First-principles data

| Formula | Case | Functional | Remark | Spectral width of the emission at T = 0 K (e⁻ capture, initial q = 0) [eV] |
|---|---|---|---|---|
| baddeleyite-type HfO2 | C_O–H_i pair, O site type: 4 × Hf at mean 2.20 Å, spin polarization 1 μB at q = 0 and 0 μB at q = -1, metastable minimum used for q = 0 | r²SCAN | one charge is never the lowest (negative U); such values missed their lab check | 0.51 |